r2SCAN on r2SCAN+rVV10 geometries predicts that an O atom (in a molecule with no bond to the surface; bonded to H and C; donating an H bond to O) of intact adsorbed acetic acid on α-cristobalite SiO2(101) with 4.9 single silanols per nm² (coverage 0.61 per nm²) has a Bader charge of O (ground state) of -1.25 e, a Bader charge of O (with the core hole, counting its charge) of -0.73 e and an adsorbate's gain of Bader electrons with the core hole (which overstates the charge transfer) of 0.10.
DFT-r2SCAN predicts that Ca on Hf's site in monoclinic HfO2 in P21/c (charge -2, atom: O with 2 Hf at 1.96 to 2.04 Å and 1 Ca at 2.21 Å, 2.2 Å from the defect) has a Bader charge of O (ground state) of -1.28 e and a change in the Bader charge of O (from the perfect crystal) of 0.01 e.